First-principles data

| Formula | Case | Functional | Remark | Sn 3d BE shift referenced to the tin-on-hafnium defect with charge 0 [eV] | Initial-state contribution to the Sn 3d core-level shift relative to substitutional Sn on the Hf site in charge state 0 [eV] | Final-state contribution to the Sn 3d core-level shift relative to Sn on the Hf site in charge state 0 [eV] |
|---|---|---|---|---|---|---|
| monoclinic hafnium(IV) oxide | Sn_Hf-Zr_Hf complex, charge -2, atom: Sn with 7 O at 2.14 to 2.60 Å, part of the defect | r2SCAN ΔSCF | such values missed their lab check, which had only other elements | -2.37 | -2.18 | -0.19 |